First-principles data

Be2Zn2STe3 in R3m, +2.25% shear strain between [11-20] and [0001] | r²SCAN | calculated smallest direct gap: 1.206 eV
KC<sub>2</sub>N<sub>2</sub>I in C2/m, No. 12, -1% uniaxial deformation along [010] | GLLB-SC | calculated smallest direct gap: 7.025 eV